compound  symmetry  functional  result
Ag4TiTe4  I-42m  PET-OMat-S (machine-learned potential)  formation energy -0.29 eV/atom
Ag₂CaNi₂Si₄Sr  C222  HSE06  volume 17.7 Å³/atom